Relaxed structures from a DFT study of atomic O adsorbed on Mo(321) precovered with 1.8 acac per nm²

They can include metastable forms and reference structures, such as a clean host or a free molecule. Learned potentials proposed many of the starting structures, and made any amorphous part.

A slab (C15H21Mo99O7), relaxed in rev-vdW-DF2 with the first 45 atoms held:
142
Lattice="13.6343 0 0 -5.9991 12.2436 0 0 0 27.5" pbc="T T F"
Mo 0 0 6
Mo 2.363 1.36 6
Mo 4.727 2.721 6
Mo 7.09 4.081 6
Mo 9.453 5.442 6
Mo -1.818 6.802 6
Mo 0.545 8.162 6
Mo 2.909 9.523 6
Mo 5.272 10.883 6
Mo 9.271 0.291 6.841
Mo 11.635 1.652 6.841
Mo 0.364 3.012 6.841
Mo 2.727 4.373 6.841
Mo 5.09 5.733 6.841
Mo 7.453 7.093 6.841
Mo -3.818 8.454 6.841
Mo -1.454 9.814 6.841
Mo 0.909 11.175 6.841
Mo 4.908 0.583 7.683
Mo 7.272 1.943 7.683
Mo 9.635 3.304 7.683
Mo -1.636 4.664 7.683
Mo 0.727 6.025 7.683
Mo 3.09 7.385 7.683
Mo 5.454 8.745 7.683
Mo 7.817 10.106 7.683
Mo -3.454 11.466 7.683
Mo 0.545 0.875 8.525
Mo 2.909 2.235 8.525
Mo 5.272 3.595 8.525
Mo 7.635 4.956 8.525
Mo 9.998 6.316 8.525
Mo -1.272 7.677 8.525
Mo 1.091 9.037 8.525
Mo 3.454 10.397 8.525
Mo 5.817 11.758 8.525
Mo 9.817 1.166 9.366
Mo 12.18 2.526 9.366
Mo 0.909 3.887 9.366
Mo 3.272 5.247 9.366
Mo 5.636 6.608 9.366
Mo 7.999 7.968 9.366
Mo -3.272 9.328 9.366
Mo -0.909 10.689 9.366
Mo 1.454 12.049 9.366
Mo 3.096 0.115 10.211
Mo 5.454 1.479 10.214
Mo 7.805 2.837 10.222
Mo 10.18 4.19 10.215
Mo -1.085 5.555 10.215
Mo 1.275 6.919 10.226
Mo 3.628 8.268 10.217
Mo 6.004 9.632 10.214
Mo -5.278 10.994 10.218
Mo 12.388 0.416 11.038
Mo 1.098 1.765 11.026
Mo 5.837 4.504 11.045
Mo 8.192 5.845 11.024
Mo -0.689 8.575 11.048
Mo 1.655 9.923 11.043
Mo 3.475 3.149 11.086
Mo -3.066 7.213 11.07
Mo 4.023 11.307 11.059
Mo -2.717 10.209 11.847
Mo 7.996 0.706 11.912
Mo 10.363 2.047 11.852
Mo -0.911 3.409 11.917
Mo 1.436 4.784 11.922
Mo 3.821 6.148 11.892
Mo 6.204 7.505 11.915
Mo 8.556 8.86 11.914
Mo -0.362 11.592 11.914
Mo 4.223 9.186 12.739
Mo -4.665 11.836 12.75
Mo 3.614 0.977 12.771
Mo 6.015 2.396 12.779
Mo 8.401 3.686 12.753
Mo 10.705 5.051 12.769
Mo -0.537 6.456 12.767
Mo 1.842 7.78 12.848
Mo 6.586 10.567 12.769
Mo 4.527 12.179 13.45
Mo 3.976 4.01 13.47
Mo 8.731 6.649 13.548
Mo -2.559 8.092 13.464
Mo 2.189 10.769 13.53
Mo 12.884 1.315 13.58
Mo 1.626 2.532 13.559
Mo 6.351 5.444 13.564
Mo -0.21 9.528 13.57
Mo 6.084 0.332 14.252
Mo 8.599 1.49 14.271
Mo 10.887 2.838 14.344
Mo -0.456 4.397 14.266
Mo 1.943 5.431 14.315
Mo 4.331 7.141 14.333
Mo 6.667 8.492 14.264
Mo -4.461 9.642 14.269
Mo -2.162 11.025 14.36
O 2.422 7.313 14.862
C 0.465 1.953 15.571
C 7.613 6.06 15.604
C 1.055 10.154 15.573
C 8.64 7.114 15.739
O 7.636 0.294 15.758
C -1.009 2.107 15.827
C 1.485 3.018 15.762
C 6.146 6.201 15.805
O 8.204 8.458 15.768
C -0.418 10.295 15.832
C 2.073 11.2 15.752
O -1.524 3.433 15.895
O 1.007 4.34 15.863
O 5.641 7.522 15.904
H 1.427 9.175 15.903
O -0.934 11.617 15.92
H 0.825 0.99 15.954
H 7.982 5.092 15.962
H -2.995 7.504 16.466
H 4.067 11.585 16.498
H 3.005 1.699 16.552
H 3.431 3.422 16.616
H 10.148 5.799 16.554
H 3.563 9.881 16.584
C 2.605 2.708 16.729
H 5.823 4.249 16.681
C 9.794 6.832 16.672
C 3.217 10.918 16.695
H 12.359 0.196 16.803
H -0.665 8.366 16.778
C 5.561 5.299 16.872
H 4.464 5.387 16.893
H 11.004 1.336 17.035
C 12.099 1.252 16.962
C -0.933 9.417 16.955
H -2.028 9.491 17.034
H 9.477 6.985 17.721
H 2.887 11.073 17.74
H 2.23 2.768 17.768
H 12.534 1.588 17.92
H 5.949 5.591 17.866
H -0.496 9.739 17.918

A slab (C15H21Mo99O7), relaxed in rev-vdW-DF2 with the first 45 atoms held:
142
Lattice="13.6343 0 0 -5.9991 12.2436 0 0 0 27.5" pbc="T T F"
Mo 0 0 6
Mo 2.363 1.36 6
Mo 4.727 2.721 6
Mo 7.09 4.081 6
Mo 9.453 5.442 6
Mo -1.818 6.802 6
Mo 0.545 8.162 6
Mo 2.909 9.523 6
Mo 5.272 10.883 6
Mo 9.271 0.291 6.841
Mo 11.635 1.652 6.841
Mo 0.364 3.012 6.841
Mo 2.727 4.373 6.841
Mo 5.09 5.733 6.841
Mo 7.453 7.093 6.841
Mo -3.818 8.454 6.841
Mo -1.454 9.814 6.841
Mo 0.909 11.175 6.841
Mo 4.908 0.583 7.683
Mo 7.272 1.943 7.683
Mo 9.635 3.304 7.683
Mo -1.636 4.664 7.683
Mo 0.727 6.025 7.683
Mo 3.09 7.385 7.683
Mo 5.454 8.745 7.683
Mo 7.817 10.106 7.683
Mo -3.454 11.466 7.683
Mo 0.545 0.875 8.525
Mo 2.909 2.235 8.525
Mo 5.272 3.595 8.525
Mo 7.635 4.956 8.525
Mo 9.998 6.316 8.525
Mo -1.272 7.677 8.525
Mo 1.091 9.037 8.525
Mo 3.454 10.397 8.525
Mo 5.817 11.758 8.525
Mo 9.817 1.166 9.366
Mo 12.18 2.526 9.366
Mo 0.909 3.887 9.366
Mo 3.272 5.247 9.366
Mo 5.636 6.608 9.366
Mo 7.999 7.968 9.366
Mo -3.272 9.328 9.366
Mo -0.909 10.689 9.366
Mo 1.454 12.049 9.366
Mo 3.088 0.119 10.218
Mo 5.444 1.472 10.23
Mo 7.809 2.831 10.22
Mo 10.17 4.196 10.215
Mo -1.098 5.548 10.21
Mo 1.279 6.915 10.215
Mo 3.636 8.282 10.219
Mo 5.992 9.643 10.224
Mo -5.266 10.994 10.222
Mo 3.476 3.141 11.047
Mo 5.826 4.485 11.029
Mo -3.073 7.212 11.042
Mo -0.718 8.561 11.02
Mo 12.387 0.42 11.067
Mo 1.126 1.775 11.072
Mo 8.196 5.857 11.074
Mo 1.653 9.943 11.077
Mo 4.023 11.312 11.071
Mo -0.929 3.411 11.841
Mo 7.976 0.692 11.884
Mo 10.351 2.064 11.915
Mo 1.437 4.754 11.884
Mo 3.82 6.138 11.915
Mo 6.177 7.508 11.919
Mo 8.549 8.846 11.857
Mo -2.725 10.218 11.92
Mo -0.383 11.567 11.884
Mo 6.023 2.317 12.748
Mo -0.521 6.393 12.708
Mo 3.675 1.005 12.788
Mo 8.351 3.672 12.771
Mo 10.765 5.063 12.773
Mo 1.812 7.768 12.783
Mo 4.202 9.151 12.782
Mo 6.601 10.488 12.782
Mo -4.717 11.839 12.777
Mo 1.573 2.642 13.442
Mo 12.861 1.294 13.466
Mo 6.356 5.294 13.538
Mo 8.704 6.718 13.457
Mo -0.184 9.4 13.53
Mo 2.173 10.825 13.467
Mo 4.496 12.147 13.456
Mo 3.973 4.075 13.578
Mo -2.555 8.121 13.559
Mo 10.967 2.913 14.265
Mo 4.292 7.09 14.281
Mo 6.804 8.274 14.278
Mo -4.527 9.661 14.347
Mo -2.224 11.204 14.286
Mo 6.226 0.119 14.354
Mo 8.512 1.577 14.38
Mo -0.371 4.294 14.354
Mo 1.992 5.636 14.415
C 5.274 4.686 15.606
C -1.274 8.744 15.57
O 0.559 5.165 15.742
C 6.294 5.752 15.735
C -0.27 9.819 15.735
O 5.848 7.09 15.779
C -2.744 8.87 15.817
O -0.76 11.143 15.831
O 9.704 2.43 15.912
C 3.814 4.825 15.864
O 3.317 6.143 15.948
H -0.888 7.777 15.916
O -3.276 10.188 15.903
O 7.235 1.2 15.977
H 5.658 3.721 15.958
H 7.814 4.452 16.535
H 8.288 6.163 16.46
H 1.297 8.541 16.504
H 1.704 10.275 16.512
H 3.505 2.861 16.701
C 7.452 5.479 16.664
H -2.996 6.937 16.747
C 0.889 9.548 16.669
C 3.264 3.908 16.941
C -3.266 7.987 16.931
H 2.174 4.007 17.017
H 9.273 8.062 17.004
C 9.547 2.538 17.215
C 7.302 1.424 17.275
H 10.784 4.25 17.516
H 5.203 1.468 17.657
H 7.135 5.618 17.717
H 0.553 9.623 17.722
H 11.608 2.705 17.75
C 8.408 2.05 17.861
C 10.655 3.234 17.929
H 3.713 4.165 17.918
H -2.834 8.303 17.899
H -0.043 12.156 17.981
C 6.113 0.999 18.069
H 8.364 2.197 18.939
H 10.472 3.3 19.007
H 6.216 1.276 19.124

A slab (C15H21Mo99O7), relaxed in rev-vdW-DF2 with the first 45 atoms held:
142
Lattice="13.6343 0 0 -5.9991 12.2436 0 0 0 27.5" pbc="T T F"
Mo 0 0 6
Mo 2.363 1.36 6
Mo 4.727 2.721 6
Mo 7.09 4.081 6
Mo 9.453 5.442 6
Mo -1.818 6.802 6
Mo 0.545 8.162 6
Mo 2.909 9.523 6
Mo 5.272 10.883 6
Mo 9.271 0.291 6.841
Mo 11.635 1.652 6.841
Mo 0.364 3.012 6.841
Mo 2.727 4.373 6.841
Mo 5.09 5.733 6.841
Mo 7.453 7.093 6.841
Mo -3.818 8.454 6.841
Mo -1.454 9.814 6.841
Mo 0.909 11.175 6.841
Mo 4.908 0.583 7.683
Mo 7.272 1.943 7.683
Mo 9.635 3.304 7.683
Mo -1.636 4.664 7.683
Mo 0.727 6.025 7.683
Mo 3.09 7.385 7.683
Mo 5.454 8.745 7.683
Mo 7.817 10.106 7.683
Mo -3.454 11.466 7.683
Mo 0.545 0.875 8.525
Mo 2.909 2.235 8.525
Mo 5.272 3.595 8.525
Mo 7.635 4.956 8.525
Mo 9.998 6.316 8.525
Mo -1.272 7.677 8.525
Mo 1.091 9.037 8.525
Mo 3.454 10.397 8.525
Mo 5.817 11.758 8.525
Mo 9.817 1.166 9.366
Mo 12.18 2.526 9.366
Mo 0.909 3.887 9.366
Mo 3.272 5.247 9.366
Mo 5.636 6.608 9.366
Mo 7.999 7.968 9.366
Mo -3.272 9.328 9.366
Mo -0.909 10.689 9.366
Mo 1.454 12.049 9.366
Mo 3.091 0.104 10.223
Mo 5.445 1.477 10.21
Mo 7.807 2.841 10.222
Mo 10.181 4.196 10.221
Mo -1.082 5.549 10.221
Mo 1.27 6.907 10.223
Mo 3.623 8.285 10.222
Mo 5.992 9.642 10.224
Mo -5.275 11.002 10.221
Mo 1.114 1.775 11.043
Mo 3.473 3.121 11.029
Mo -0.695 8.572 11.041
Mo 1.647 9.919 11.031
Mo 12.382 0.43 11.074
Mo 5.832 4.501 11.066
Mo 8.204 5.868 11.07
Mo -3.061 7.224 11.065
Mo 4.005 11.304 11.08
Mo 7.977 0.685 11.873
Mo 10.329 2.059 11.867
Mo -0.915 3.408 11.896
Mo 1.458 4.766 11.915
Mo 3.82 6.143 11.922
Mo 6.167 7.502 11.859
Mo 8.525 8.873 11.909
Mo -2.727 10.197 11.86
Mo -0.363 11.57 11.912
Mo 3.638 0.95 12.743
Mo 6.543 10.494 12.737
Mo 6.035 2.344 12.792
Mo 8.393 3.68 12.773
Mo 10.747 5.028 12.758
Mo -0.535 6.423 12.786
Mo 1.844 7.777 12.758
Mo 4.211 9.13 12.794
Mo -4.691 11.869 12.775
Mo 8.688 6.686 13.445
Mo -2.604 8.079 13.448
Mo 12.831 1.3 13.453
Mo 4.006 3.939 13.534
Mo 6.367 5.372 13.461
Mo 2.161 10.774 13.539
Mo 4.524 12.192 13.453
Mo 1.62 2.693 13.573
Mo -0.201 9.479 13.571
Mo 6.132 0.314 14.286
Mo 1.934 5.712 14.287
Mo 4.425 6.904 14.285
Mo 6.719 8.345 14.334
Mo -4.512 9.739 14.311
Mo -2.186 11.047 14.329
Mo 8.565 1.463 14.354
Mo 10.871 2.935 14.389
Mo -0.366 4.335 14.367
C 2.973 3.3 15.621
C 1.059 10.137 15.61
C 3.952 4.393 15.747
O 7.809 9.202 15.663
C 1.506 3.382 15.825
O 3.477 5.722 15.793
C -0.414 10.252 15.819
C 2.061 11.208 15.757
O 7.567 0.285 15.855
H 3.388 2.34 15.946
O -1.815 4.036 15.904
O 0.986 4.696 15.935
O -0.956 11.568 15.908
O 9.584 2.488 15.975
H 1.442 9.171 15.957
H 5.527 3.14 16.503
H 5.941 4.875 16.466
H 3.661 9.947 16.482
H 4.036 11.683 16.516
H 1.337 1.415 16.694
C 5.131 4.153 16.661
C 3.235 10.942 16.673
H -0.593 8.323 16.752
H -0.139 2.388 16.851
C 0.959 2.431 16.874
H -2.066 9.321 16.879
C -0.965 9.346 16.901
H -1.455 6.411 16.968
C 11.437 4.445 17.096
C 9.455 2.933 17.207
H 7.377 2.492 17.427
C 10.328 3.887 17.732
H 4.818 4.257 17.718
C -1.419 5.569 17.681
H 2.913 10.993 17.731
H -0.357 5.303 17.79
H 1.279 2.753 17.883
H -0.641 9.703 17.896
C 8.313 2.39 17.996
H 8.444 1.311 18.17
H -1.834 5.889 18.644
H 10.107 4.252 18.735
H 8.218 2.905 18.959

A slab (C15H21Mo99O7), relaxed in rev-vdW-DF2 with the first 45 atoms held:
142
Lattice="13.6343 0 0 -5.9991 12.2436 0 0 0 27.5" pbc="T T F"
Mo 0 0 6
Mo 2.363 1.36 6
Mo 4.727 2.721 6
Mo 7.09 4.081 6
Mo 9.453 5.442 6
Mo -1.818 6.802 6
Mo 0.545 8.162 6
Mo 2.909 9.523 6
Mo 5.272 10.883 6
Mo 9.271 0.291 6.841
Mo 11.635 1.652 6.841
Mo 0.364 3.012 6.841
Mo 2.727 4.373 6.841
Mo 5.09 5.733 6.841
Mo 7.453 7.093 6.841
Mo -3.818 8.454 6.841
Mo -1.454 9.814 6.841
Mo 0.909 11.175 6.841
Mo 4.908 0.583 7.683
Mo 7.272 1.943 7.683
Mo 9.635 3.304 7.683
Mo -1.636 4.664 7.683
Mo 0.727 6.025 7.683
Mo 3.09 7.385 7.683
Mo 5.454 8.745 7.683
Mo 7.817 10.106 7.683
Mo -3.454 11.466 7.683
Mo 0.545 0.875 8.525
Mo 2.909 2.235 8.525
Mo 5.272 3.595 8.525
Mo 7.635 4.956 8.525
Mo 9.998 6.316 8.525
Mo -1.272 7.677 8.525
Mo 1.091 9.037 8.525
Mo 3.454 10.397 8.525
Mo 5.817 11.758 8.525
Mo 9.817 1.166 9.366
Mo 12.18 2.526 9.366
Mo 0.909 3.887 9.366
Mo 3.272 5.247 9.366
Mo 5.636 6.608 9.366
Mo 7.999 7.968 9.366
Mo -3.272 9.328 9.366
Mo -0.909 10.689 9.366
Mo 1.454 12.049 9.366
Mo 3.09 0.122 10.231
Mo 5.45 1.485 10.22
Mo 7.825 2.83 10.217
Mo 10.18 4.191 10.219
Mo -1.098 5.56 10.225
Mo 1.268 6.91 10.226
Mo 3.632 8.274 10.215
Mo 6.004 9.624 10.211
Mo -5.269 11.001 10.211
Mo 12.376 0.398 11.022
Mo 8.215 5.85 11.042
Mo -3.072 7.205 11.032
Mo 4.027 11.299 11.029
Mo 1.103 1.787 11.078
Mo 3.471 3.151 11.074
Mo 5.841 4.496 11.072
Mo -0.708 8.583 11.078
Mo 1.657 9.928 11.067
Mo 6.186 7.475 11.847
Mo 8.009 0.689 11.858
Mo 10.37 2.054 11.917
Mo -0.919 3.408 11.887
Mo 1.434 4.785 11.884
Mo 3.812 6.146 11.911
Mo 8.546 8.853 11.914
Mo -2.727 10.207 11.929
Mo -0.356 11.591 11.906
Mo 6.545 10.476 12.731
Mo 3.674 0.98 12.79
Mo 6.046 2.339 12.777
Mo 8.368 3.707 12.766
Mo 10.772 5.063 12.764
Mo -0.527 6.424 12.794
Mo 1.808 7.777 12.77
Mo 4.228 9.146 12.763
Mo -4.728 11.903 12.782
Mo 2.216 10.794 13.423
Mo 12.905 1.243 13.549
Mo 1.629 2.671 13.466
Mo 3.948 3.992 13.469
Mo 6.302 5.351 13.458
Mo 8.71 6.759 13.567
Mo -2.54 8.035 13.556
Mo -0.15 9.434 13.555
Mo 4.544 12.201 13.563
Mo 6.271 0.133 14.245
Mo 8.543 1.525 14.32
Mo 10.856 3.043 14.277
Mo 4.427 7.027 14.268
Mo 6.698 8.297 14.336
Mo -4.661 9.836 14.276
Mo -2.285 10.968 14.283
Mo -0.318 4.197 14.367
Mo 1.97 5.641 14.379
O -0.463 10.73 15.181
C 11.791 0.601 15.607
C 9.944 7.401 15.578
C 10.316 0.71 15.804
C 12.788 1.676 15.759
O -1.338 3 15.842
C 8.467 7.484 15.806
C -2.714 8.497 15.78
O -3.216 9.807 15.836
O 9.776 2.024 15.899
H 10.345 6.447 15.936
O 3.124 6.595 15.897
O 7.911 8.787 15.927
O 0.721 5.228 15.993
H 6.179 11.88 15.956
H 0.742 0.417 16.512
H 1.122 2.152 16.536
H -1.11 7.283 16.541
C 0.318 1.415 16.69
H 8.308 5.512 16.679
H -0.84 9.039 16.703
H 4.076 10.993 16.669
H 6.839 6.497 16.84
C -1.594 8.244 16.762
C 7.939 6.532 16.862
H 2.65 12.042 16.852
C 3.751 12.026 16.863
C 2.863 6.869 17.158
H 3.937 8.704 17.241
C 0.742 5.539 17.271
H -1.339 5.145 17.598
H -0.018 1.474 17.744
C 1.747 6.347 17.814
H 4.841 7.31 17.846
C 3.84 7.774 17.828
H -1.997 8.214 17.792
H 10.097 0.088 17.867
H 8.264 6.859 17.867
C -0.372 4.994 18.103
H -0.261 3.905 18.224
H 1.643 6.602 18.868
H 3.537 8.018 18.853
H -0.394 5.465 19.093

A slab (C15H21Mo99O6), relaxed in rev-vdW-DF2 with the first 45 atoms held:
141
Lattice="13.6343 0 0 -5.9991 12.2436 0 0 0 27.5" pbc="T T F"
Mo 0 0 6
Mo 2.363 1.36 6
Mo 4.727 2.721 6
Mo 7.09 4.081 6
Mo 9.453 5.442 6
Mo -1.818 6.802 6
Mo 0.545 8.162 6
Mo 2.909 9.523 6
Mo 5.272 10.883 6
Mo 9.271 0.291 6.841
Mo 11.635 1.652 6.841
Mo 0.364 3.012 6.841
Mo 2.727 4.373 6.841
Mo 5.09 5.733 6.841
Mo 7.453 7.093 6.841
Mo -3.818 8.454 6.841
Mo -1.454 9.814 6.841
Mo 0.909 11.175 6.841
Mo 4.908 0.583 7.683
Mo 7.272 1.943 7.683
Mo 9.635 3.304 7.683
Mo -1.636 4.664 7.683
Mo 0.727 6.025 7.683
Mo 3.09 7.385 7.683
Mo 5.454 8.745 7.683
Mo 7.817 10.106 7.683
Mo -3.454 11.466 7.683
Mo 0.545 0.875 8.525
Mo 2.909 2.235 8.525
Mo 5.272 3.595 8.525
Mo 7.635 4.956 8.525
Mo 9.998 6.316 8.525
Mo -1.272 7.677 8.525
Mo 1.091 9.037 8.525
Mo 3.454 10.397 8.525
Mo 5.817 11.758 8.525
Mo 9.817 1.166 9.366
Mo 12.18 2.526 9.366
Mo 0.909 3.887 9.366
Mo 3.272 5.247 9.366
Mo 5.636 6.608 9.366
Mo 7.999 7.968 9.366
Mo -3.272 9.328 9.366
Mo -0.909 10.689 9.366
Mo 1.454 12.049 9.366
Mo 3.09 0.116 10.216
Mo 5.449 1.47 10.224
Mo 7.816 2.832 10.219
Mo 10.178 4.193 10.222
Mo -1.098 5.551 10.212
Mo 1.275 6.917 10.214
Mo 3.637 8.284 10.217
Mo 5.995 9.643 10.224
Mo -5.266 10.988 10.219
Mo 3.479 3.135 11.041
Mo 5.83 4.486 11.029
Mo -3.069 7.211 11.045
Mo -0.72 8.558 11.026
Mo 12.388 0.426 11.067
Mo 1.126 1.769 11.066
Mo 8.198 5.858 11.076
Mo 1.653 9.945 11.078
Mo 4.022 11.312 11.068
Mo 7.985 0.696 11.881
Mo 10.364 2.069 11.918
Mo -0.895 3.434 11.884
Mo 1.458 4.764 11.854
Mo 3.819 6.136 11.913
Mo 6.179 7.507 11.925
Mo 8.549 8.845 11.864
Mo -2.723 10.22 11.923
Mo -0.383 11.569 11.883
Mo 6.03 2.318 12.745
Mo -0.511 6.411 12.745
Mo 3.674 1.014 12.787
Mo 8.352 3.681 12.777
Mo 10.746 5.083 12.779
Mo 1.796 7.785 12.769
Mo 4.2 9.157 12.783
Mo 6.595 10.485 12.782
Mo -4.718 11.838 12.774
Mo 12.862 1.246 13.48
Mo 1.579 2.626 13.458
Mo 6.355 5.286 13.549
Mo 8.705 6.727 13.459
Mo -0.186 9.409 13.54
Mo 2.171 10.835 13.466
Mo 4.505 12.147 13.459
Mo 3.978 4.051 13.566
Mo -2.554 8.123 13.569
Mo -0.327 4.263 14.229
Mo 10.976 2.909 14.258
Mo 1.979 5.586 14.336
Mo 4.255 7.102 14.255
Mo 6.781 8.275 14.281
Mo -4.545 9.671 14.343
Mo -2.228 11.222 14.283
Mo 6.224 0.127 14.351
Mo 8.527 1.587 14.381
C 5.217 4.691 15.6
C -1.288 8.772 15.587
C 6.227 5.761 15.746
C -0.284 9.845 15.743
C 3.739 4.801 15.815
O 5.777 7.099 15.769
C -2.759 8.892 15.819
O -0.773 11.169 15.838
O 9.714 2.444 15.912
O 3.207 6.118 15.91
H -0.905 7.805 15.935
O -3.294 10.21 15.895
O 7.239 1.211 15.967
H 5.601 3.734 15.972
H 8.2 6.197 16.509
H 1.3 8.575 16.491
H 1.692 10.309 16.509
H 7.749 4.477 16.567
H 3.458 2.841 16.679
C 7.371 5.499 16.695
C 0.883 9.576 16.668
H -3.025 6.962 16.752
H 2.088 3.943 16.924
C 3.187 3.885 16.892
C -3.291 8.013 16.933
H 9.247 8.09 16.995
C 9.539 2.571 17.211
C 7.297 1.448 17.265
H 10.753 4.298 17.502
H 5.194 1.478 17.622
H 7.033 5.627 17.742
H 0.555 9.643 17.724
H 11.589 2.764 17.777
C 8.396 2.084 17.851
C 10.63 3.287 17.93
H 3.584 4.172 17.884
H -2.868 8.331 17.904
H -0.043 12.181 17.98
C 6.104 1.026 18.053
H 8.341 2.244 18.927
H 10.427 3.369 19.005
H 6.192 1.321 19.105
